Calculated properties

trigonal Cu5FeSc2Ga3AlO13 in P3m1, trigonal was studied in r2SCAN+U, where its ρ equals 5.33 g/cc and its formation energy ΔEcp relative to the most competing phases equals 43 meV/atom. Within r2SCAN+U, monoclinic PtTiF4 in P2_1/c, monoclinic is found to have a ρ of 6.57 g/cc, a formation energy ΔEcp relative to the most competing phases of 88 meV/atom and a total DOS at the Fermi energy of 0.33 per eV per atom. orthorhombic La3Ru in Pnma, orthorhombic was studied in r2SCAN meta-GGA, where its ρ equals 6.90 g/cc, its formation energy ΔEcp relative to the most competing phases equals 25 meV/atom, its cohesion energy equals 4.77 eV/atom and its total DOS at the Fermi energy equals 1.04 per eV per atom. triclinic IrZn2Sb in P-1, triclinic was studied in r2SCAN+rVV10, where its ρ equals 10.72 g/cc, its formation energy ΔEcp relative to the most competing phases equals 92 meV/atom, its cohesion energy equals 3.66 eV/atom and its total DOS at the Fermi energy equals 0.23 per eV per atom. Within r2SCAN+rVV10, triclinic GaMoTe2 in P-1, triclinic is found to have a ρ of 5.74 g/cc, a formation energy ΔEcp relative to the most competing phases of 52 meV/atom, a cohesion energy of 3.80 eV/atom and a total DOS at the Fermi energy of 0.24 per eV per atom. Within r2SCAN meta-GGA, K3DyF6 in Fm-3m is found to have a ρ of 3.28 g/cc and a formation energy ΔEcp relative to the most competing phases of 108 meV/atom. tetragonal Sc2RhIr11Sn2B2 in P4/mmm, tetragonal was studied in r2SCAN meta-GGA, where its ρ equals 16.41 g/cc, its formation energy ΔEcp relative to the most competing phases equals 22 meV/atom, its cohesion energy equals 6.67 eV/atom and its total DOS at the Fermi energy equals 0.34 per eV per atom. triclinic Rb2Se2O7 in P1, triclinic was studied in r2SCAN meta-GGA, where its ρ equals 3.51 g/cc, its formation energy ΔEcp relative to the most competing phases equals 19 meV/atom and its cohesion energy equals 3.59 eV/atom. Within r2SCAN+rVV10, HfSnWSe6 in P1 is found to have a ρ of 7.09 g/cc and a total DOS at the Fermi energy of 0.11 per eV per atom. Within r2SCAN meta-GGA, cubic TaNb2O5 in Pm-3n, cubic is found to have a ρ of 7.79 g/cc, a formation energy ΔEcp relative to the most competing phases of 92 meV/atom, a cohesion energy of 7.01 eV/atom and a total DOS at the Fermi energy of 0.23 per eV per atom. SrHfPtAu2 in Cmcm was studied in r2SCAN meta-GGA, where its ρ equals 12.82 g/cc, its formation energy ΔEcp relative to the most competing phases equals 128 meV/atom, its cohesion energy equals 4.97 eV/atom and its total DOS at the Fermi energy equals 0.57 per eV per atom. Within r2SCAN meta-GGA, cubic Nb4Fe3Ge in Im-3m, cubic is found to have a ρ of 8.34 g/cc, a formation energy ΔEcp relative to the most competing phases of 171 meV/atom, a cohesion energy of 5.49 eV/atom and a total DOS at the Fermi energy of 0.72 per eV per atom. Within r2SCAN+U+rVV10, monoclinic V2MoO7 in P2_1/c, monoclinic is found to have a ρ of 4.86 g/cc and a formation energy ΔEcp relative to the most competing phases of 35 meV/atom. Hf2SnO6 in Pbcn was studied in r2SCAN+rVV10, where its ρ equals 8.76 g/cc, its formation energy ΔEcp relative to the most competing phases equals 44 meV/atom and its cohesion energy equals 6.95 eV/atom. tetragonal LaMnSiB3 in I4/mmm, tetragonal was studied in r2SCAN meta-GGA, where its ρ equals 5.16 g/cc, its formation energy ΔEcp relative to the most competing phases equals 27 meV/atom, its cohesion energy equals 5.67 eV/atom and its total DOS at the Fermi energy equals 0.35 per eV per atom. tetragonal MgSnO in P4/nmm, tetragonal was studied in r2SCAN+rVV10, where its ρ equals 4.47 g/cc, its formation energy ΔEcp relative to the most competing phases equals 525 meV/atom, its cohesion energy equals 4.20 eV/atom and its total DOS at the Fermi energy equals 0.28 per eV per atom. Within r2SCAN+rVV10, monoclinic ScSe2 in C2/m, monoclinic is found to have a ρ of 4.69 g/cc and a cohesion energy of 4.80 eV/atom. Within r2SCAN+rVV10, hexagonal CaCrSb in P-62m, hexagonal is found to have a ρ of 4.91 g/cc, a formation energy ΔEcp relative to the most competing phases of 76 meV/atom and a cohesion energy of 3.58 eV/atom. In experiments on Zr3N4 (I-43d), the density is 7.15 g/cm³ (cubic (c-Zr3N4)). Within r2SCAN meta-GGA, c-Zr3N4 in I-43d is found to have a ρ of 7.04 g/cc, a formation energy ΔEcp relative to the most competing phases of 61 meV/atom and a cohesion energy of 6.92 eV/atom. Within r2SCAN+rVV10, monoclinic TaPd2Se4 in P2_1/m, monoclinic is found to have a ρ of 8.58 g/cc, a formation energy ΔEcp relative to the most competing phases of 138 meV/atom, a cohesion energy of 4.53 eV/atom and a total DOS at the Fermi energy of 0.55 per eV per atom. Within r2SCAN meta-GGA, Mn3TiN3 in P4/nmm is found to have a ρ of 5.90 g/cc, a formation energy ΔEcp relative to the most competing phases of 55 meV/atom, a cohesion energy of 5.02 eV/atom and a total DOS at the Fermi energy of 0.42 per eV per atom. orthorhombic silver titanyl phosphate (AgTiO(PO4)) in Pnna, orthorhombic (spin polarization neglected) was studied in r2SCAN+rVV10, where its ρ equals 4.32 g/cc and its cohesion energy equals 5.62 eV/atom. Within r2SCAN+rVV10, Ag2PtMoTe6 in P-1 is found to have a ρ of 7.80 g/cc, a formation energy ΔEcp relative to the most competing phases of 78 meV/atom, a cohesion energy of 3.51 eV/atom and a total DOS at the Fermi energy of 0.23 per eV per atom. monoclinic CoGeS4 in P2/m, monoclinic was studied in r2SCAN+rVV10, where its ρ equals 4.18 g/cc, its formation energy ΔEcp relative to the most competing phases equals 137 meV/atom and its cohesion energy equals 3.87 eV/atom. Cs2Co3FeTe4 in P1 was studied in r2SCAN meta-GGA, where its ρ equals 5.85 g/cc, its formation energy ΔEcp relative to the most competing phases equals 107 meV/atom and its cohesion energy equals 3.35 eV/atom. Within r2SCAN meta-GGA, orthorhombic Ti2MoCr in Pmma, orthorhombic is found to have a ρ of 6.53 g/cc, a formation energy ΔEcp relative to the most competing phases of 51 meV/atom, a cohesion energy of 4.64 eV/atom and a total DOS at the Fermi energy of 0.96 per eV per atom. Within r2SCAN meta-GGA, tetragonal TaBeB in I4_1md, tetragonal is found to have a ρ of 11.27 g/cc, a formation energy ΔEcp relative to the most competing phases of -85 meV/atom, a cohesion energy of 6.71 eV/atom and a total DOS at the Fermi energy of 0.04 per eV per atom. Within r2SCAN meta-GGA, Hf3BN5 in R-3c is found to have a ρ of 9.17 g/cc, a formation energy ΔEcp relative to the most competing phases of 214 meV/atom and a cohesion energy of 7.02 eV/atom. Within r2SCAN meta-GGA, Cu3VO6 in P-1 is found to have a ρ of 5.04 g/cc, a formation energy ΔEcp relative to the most competing phases of 26 meV/atom and a cohesion energy of 4.66 eV/atom. Ni3PdSb3 in R-3m was studied in r2SCAN+rVV10, where its ρ equals 9.13 g/cc, its cohesion energy equals 4.21 eV/atom and its total DOS at the Fermi energy equals 0.51 per eV per atom. tetragonal CaYH4 in P4/mmm, tetragonal was studied in r2SCAN meta-GGA, where its ρ equals 2.99 g/cc, its formation energy ΔEcp relative to the most competing phases equals 34 meV/atom, its cohesion energy equals 3.29 eV/atom and its total DOS at the Fermi energy equals 0.25 per eV per atom. rhombohedral Sc2Be6C4O in R-3m, rhombohedral was studied in r2SCAN meta-GGA, where its ρ equals 3.19 g/cc and its cohesion energy equals 5.80 eV/atom.